With DFT-PBEsol, we obtain for AlPdRuMn in #216 (same cell size and shape as MnRuNiAl) a mean distance to the closest neighbouring atom of 2.526 Å and an average distance from the Pd site to its 8 nearest neighbors of 2.526 Å. With DFT-r2SCAN, we obtain for radium selenide (RaSe) in #225 (same cell size and shape as RaTe) a mean distance to the closest neighbouring atom of 3.632 Å and an average distance from the Se site to its 6 nearest neighbors of 3.632 Å. Calculations on Mo2Ru3Ni in P-6m2 (+4.5% shear strain between [11-20] and [1-100]) with DFT-PBEsol yield a mean distance to the closest neighbouring atom of 2.603 Å, a shortest bond length from Ru to its first coordination sphere of 2.555 Å and a longest center-to-vertex distance in the Ru coordination polyhedron of 2.774 Å. With DFT-r2SCAN, we obtain for Ta₄C₃Si in #25 (same cell size and shape as Mo₄C₃Si) a mean distance to the closest neighbouring atom of 2.217 Å and an average distance from the Ta site to its 6 nearest neighbors of 2.283 Å. With DFT-r2SCAN, we obtain for Al₃GaN₂P₂ in #156 (ε_biax = +4.5% in the (0001) plane, all other strains zero) a mean distance to the closest neighbouring atom of 2.101 Å, a shortest bond length from Ga to its first coordination sphere of 1.939 Å and a longest center-to-vertex distance in the Ga coordination polyhedron of 2.177 Å. Calculations on GaRb₂F₅ in #123 (same cell size and shape as K₂GaF₅) with DFT-r2SCAN yield a mean distance to the closest neighbouring atom of 2.118 Å and an average distance from the Rb site to its 10 nearest neighbors of 2.873 Å. Calculations on La3Ga2 in I4/mmm (on the lattice of La3Cd2) with DFT-r2SCAN yield a mean distance to the closest neighbouring atom of 3.267 Å and an average distance from the Ga site to its 8 nearest neighbors of 3.290 Å. Calculations on Cd₆Ni₃RhCo₂ in #71 (same cell size and shape as Co₂RhNi₃Zn₆) with DFT-r2SCAN yield a mean distance to the closest neighbouring atom of 2.462 Å and an average distance from the Cd site to its 14 nearest neighbors of 2.649 Å. With DFT-HSE06, we obtain for platinum(II) sulfide (PtS) in #131 (ε_biax = -2.4% in the (110) plane, all other strains zero) a mean distance to the closest neighbouring atom of 2.278 Å, a shortest bond length from Pt to its first coordination sphere of 2.278 Å and a longest center-to-vertex distance in the Pt coordination polyhedron of 2.278 Å. With DFT-r2SCAN, we obtain for V₂ZrB₆ in #191 (same cell size and shape as NbV₂B₆) a mean distance to the closest neighbouring atom of 1.900 Å and an average distance from the Zr site to its 12 nearest neighbors of 2.377 Å. With DFT-r2SCAN, we obtain for AlNbO4 in P2/c (+2% biaxial strain in the (100) plane, other dimensions held) a mean distance to the closest neighbouring atom of 1.911 Å, a shortest bond length from O to its first coordination sphere of 1.905 Å and a longest center-to-vertex distance in the O coordination polyhedron of 2.178 Å. Calculations on AlAu₂Zn in #123 (same cell size and shape as MgAu₂Al) with DFT-r2SCAN yield a mean distance to the closest neighbouring atom of 2.788 Å and an average distance from the Zn site to its 8 nearest neighbors of 2.788 Å. Calculations on β-magnesium pyrovanadate (uniaxial ε_[100] = +1.6%, ε⊥ = 0) with DFT-r2SCAN yield a mean distance to the closest neighbouring atom of 1.760 Å, a shortest bond length from Mg to its first coordination sphere of 1.994 Å and a longest center-to-vertex distance in the Mg coordination polyhedron of 2.319 Å. With DFT-r2SCAN, we obtain for Mo₄W₅ in #139 (ε_biax = -3% in the (100) plane, all other strains zero) a mean distance to the closest neighbouring atom of 2.679 Å, a shortest bond length from Mo to its first coordination sphere of 2.677 Å and a longest center-to-vertex distance in the Mo coordination polyhedron of 2.686 Å. Calculations on Ca2BiBr in R-3m (on the lattice of Ca2BiI) with DFT-HSE06 yield a mean distance to the closest neighbouring atom of 3.239 Å and an average distance from the Br site to its 6 nearest neighbors of 3.472 Å. Calculations on Ru₂ZrSi₂ in #139 (same cell size and shape as ZrNi₂Si₂) with DFT-r2SCAN yield a mean distance to the closest neighbouring atom of 2.379 Å and an average distance from the Ru site to its 4 nearest neighbors of 2.279 Å. Calculations on Sn2S3Se in Ima2 (-3% biaxial strain in the (001) plane, other dimensions held) with DFT-r2SCAN yield a mean distance to the closest neighbouring atom of 2.569 Å, a shortest bond length from S to its first coordination sphere of 2.550 Å and a longest center-to-vertex distance in the S coordination polyhedron of 2.580 Å. With DFT-r2SCAN, we obtain for HgPbSeTe in #156 (same cell size and shape as CdHgSeTe) a mean distance to the closest neighbouring atom of 2.760 Å and an average distance from the Pb site to its 4 nearest neighbors of 2.943 Å. With DFT-HSE06, we obtain for Zn₂HgCdSe₄ in #111 (+1.5% shear, axes [110] and [001]) a mean distance to the closest neighbouring atom of 2.525 Å, a shortest bond length from Cd to its first coordination sphere of 2.640 Å and a longest center-to-vertex distance in the Cd coordination polyhedron of 2.647 Å. Calculations on AlN in F-43m (-3% uniaxial strain along [110], other dimensions held) with DFT-r2SCAN yield a mean distance to the closest neighbouring atom of 1.866 Å, a shortest bond length from N to its first coordination sphere of 1.866 Å and a longest center-to-vertex distance in the N coordination polyhedron of 1.881 Å. With rVV10, we obtain for Sn₃S₅Te in #8 (same cell size and shape as W₃S₅Te) a mean distance to the closest neighbouring atom of 2.477 Å and an average distance from the Sn site to its 6 nearest neighbors of 2.760 Å. Calculations on GaAl₃W₄Zr₄ in #38 (same cell size and shape as Zr₄Nb₄Al₃Ga) with DFT-PBEsol yield a mean distance to the closest neighbouring atom of 2.764 Å and an average distance from the W site to its 8 nearest neighbors of 2.745 Å. With DFT-r2SCAN, we obtain for Mo₂ScSi₂ in #127 (same cell size and shape as ScNb₂Si₂) a mean distance to the closest neighbouring atom of 2.596 Å and an average distance from the Mo site to its 6 nearest neighbors of 2.659 Å. Calculations on CuGaSSe in I212121 (on the lattice of CuInSSe) with DFT-r2SCAN yield a mean distance to the closest neighbouring atom of 2.421 Å and an average distance from the Ga site to its 4 nearest neighbors of 2.450 Å. Calculations on Zn₃CdS₃Se in #160 (+1.5% shear, axes [0001] and [112̄0]) with DFT-HSE06 yield a mean distance to the closest neighbouring atom of 2.388 Å, a shortest bond length from Se to its first coordination sphere of 2.443 Å and a longest center-to-vertex distance in the Se coordination polyhedron of 2.469 Å. With DFT-r2SCAN, we obtain for Au₃Ru in #65 (same cell size and shape as RuRh₃) a mean distance to the closest neighbouring atom of 2.675 Å and an average distance from the Au site to its 12 nearest neighbors of 2.683 Å. Calculations on nickel carbodiimide (NiCN₂) in #166 (ε_biax = -4.5% in the (0001) plane, all other strains zero) with DFT-HSE06 yield a mean distance to the closest neighbouring atom of 1.426 Å, a shortest bond length from Ni to its first coordination sphere of 2.063 Å and a longest center-to-vertex distance in the Ni coordination polyhedron of 2.063 Å. Calculations on SnPt₂AgSr in #119 (same cell size and shape as SrMgPt₂Sn) with DFT-r2SCAN yield a mean distance to the closest neighbouring atom of 2.786 Å and an average distance from the Ag site to its 4 nearest neighbors of 2.727 Å. Calculations on RuRh₂ in #71 (same cell size and shape as Rh₂Ni) with DFT-r2SCAN yield a mean distance to the closest neighbouring atom of 2.591 Å and an average distance from the Ru site to its 12 nearest neighbors of 2.620 Å. Calculations on Ni₂Al₃ in #71 (ε_biax = +2% in the (100) plane, all other strains zero) with DFT-r2SCAN yield a mean distance to the closest neighbouring atom of 2.453 Å, a shortest bond length from Al to its first coordination sphere of 2.446 Å and a longest center-to-vertex distance in the Al coordination polyhedron of 3.186 Å. With DFT-HSE06, we obtain for zirconium germanate (ZrGeO₄) in #88 (ε_biax = +1.5% in the (001) plane, all other strains zero) a mean distance to the closest neighbouring atom of 1.846 Å, a shortest bond length from O to its first coordination sphere of 1.782 Å and a longest center-to-vertex distance in the O coordination polyhedron of 1.782 Å. With r2SCAN+D3(BJ), we obtain for ordered GaSe₀.₅S₀.₅ in #160 (ε_biax = +2% in the (0001) plane, all other strains zero) a mean distance to the closest neighbouring atom of 2.412 Å, a shortest bond length from Se to its first coordination sphere of 2.451 Å and a longest center-to-vertex distance in the Se coordination polyhedron of 2.451 Å.